With r2SCAN+rVV10, we obtain for α-ZrNCl (space group Pmmn) a formation enthalpy of -2.13 eV per atom.